DFT results

| Formula | Case | Theory | Remark | Result |
|---|---|---|---|---|
| B in place of one Si atom 2.5 Å below the Si-terminated tetragonal MoSi2(112) surface | - | rev-vdW-DF2 | - | height of B relative to the top atomic plane of the clean surface -2.71 angstrom; distance of B from the ideal lattice position 0.45 angstrom; closest boron–silicon contact distance 2.17 angstrom; closest boron–molybdenum contact distance 2.31 angstrom; Bader charge on B -0.71 e; maximum host-atom displacement Δr_max 0.60 angstrom |
| interstitial B in the subsurface of Si-terminated TaSi2(10-12) | 1.0 B atoms/nm², most stable site up to 2.15 Å deep | rev-vdW-DF2 | - | height of B relative to the top atomic plane of the clean surface -1.02 angstrom; closest boron–silicon contact distance 2.00 angstrom; Bader charge on B -1.55 e |
| B_Al in Al3Ti(110) (Al-terminated, top-plane site) | - | rev-vdW-DF2 | - | height of B relative to the top atomic plane of the clean surface -0.57 angstrom; distance of B from the ideal lattice position 0.67 angstrom; closest boron–aluminum contact distance 2.17 angstrom; closest boron–titanium contact distance 2.31 angstrom; Bader charge on B -1.96 e; maximum host-atom displacement Δr_max 0.22 angstrom |
| B_Sc in ScSi(010) (Sc-terminated, top-plane site) | axes c < a < b, B relaxes off the site | rev-vdW-DF2 | - | height of B relative to the top atomic plane of the clean surface -0.73 angstrom; distance of B from the ideal lattice position 1.47 angstrom; closest boron–silicon contact distance 1.97 angstrom; Bader charge on B -1.68 e; maximum host-atom displacement Δr_max 0.45 angstrom |
| substitutional B at a site 4.5 Å below the Ti(0001) surface | - | rev-vdW-DF2 | magnetic, but relaxed without spin | height of B relative to the top atomic plane of the clean surface -4.57 angstrom; distance of B from the ideal lattice position 0.05 angstrom; closest boron–titanium contact distance 2.63 angstrom; Bader charge on B -1.60 e; maximum host-atom displacement Δr_max 0.38 angstrom |
| B(ads) on the Cu (111) facet | 2.0 B atoms/nm², most stable site | rev-vdW-DF2 | - | height of B relative to the top atomic plane of the clean surface 1.22 angstrom; closest boron–copper contact distance 1.94 angstrom; Bader charge on B -0.01 e |
| B in place of one Ta atom in the top plane of the Ta(110) surface | B relaxes off the site | rev-vdW-DF2 | - | height of B relative to the top atomic plane of the clean surface -0.58 angstrom; distance of B from the ideal lattice position 0.94 angstrom; closest boron–tantalum contact distance 2.33 angstrom; Bader charge on B -1.17 e; maximum host-atom displacement Δr_max 0.09 angstrom |
| Ni/Si-terminated NiSi(010) with one Ni atom 5.0 Å below the surface replaced by B | axes b < a < c | rev-vdW-DF2 | - | height of B relative to the top atomic plane of the clean surface -4.98 angstrom; distance of B from the ideal lattice position 0.71 angstrom; closest boron–silicon contact distance 2.02 angstrom; closest boron–nickel contact distance 2.09 angstrom; Bader charge on B -1.39 e; maximum host-atom displacement Δr_max 0.15 angstrom |
| B in place of one Si atom 3.0 Å below the Si-terminated NiSi2(111) surface | - | rev-vdW-DF2 | - | height of B relative to the top atomic plane of the clean surface -3.22 angstrom; distance of B from the ideal lattice position 0.18 angstrom; closest boron–nickel contact distance 2.21 angstrom; closest boron–silicon contact distance 2.56 angstrom; Bader charge on B -0.08 e; maximum host-atom displacement Δr_max 0.29 angstrom |
| Al/Ni-terminated NiAl(110) with one Al atom 4.2 Å below the surface replaced by B | - | rev-vdW-DF2 | - | height of B relative to the top atomic plane of the clean surface -4.21 angstrom; distance of B from the ideal lattice position 0.04 angstrom; closest boron–nickel contact distance 2.23 angstrom; Bader charge on B -0.20 e; maximum host-atom displacement Δr_max 0.29 angstrom |
| B_Si in NbSi2(10-12) (Si termination, depth 4.1 Å) | - | rev-vdW-DF2 | - | height of B relative to the top atomic plane of the clean surface -4.13 angstrom; distance of B from the ideal lattice position 0.00 angstrom; closest boron–silicon contact distance 2.43 angstrom; closest boron–niobium contact distance 2.45 angstrom; Bader charge on B -0.72 e; maximum host-atom displacement Δr_max 0.14 angstrom |
| substitutional B at the Ru site 2.1 Å below the Al/Ru-terminated RuAl(110) surface | B relaxes off the site | rev-vdW-DF2 | - | height of B relative to the top atomic plane of the clean surface -1.25 angstrom; distance of B from the ideal lattice position 1.22 angstrom; closest boron–ruthenium contact distance 2.08 angstrom; closest boron–aluminum contact distance 2.24 angstrom; Bader charge on B -0.30 e; maximum host-atom displacement Δr_max 0.84 angstrom |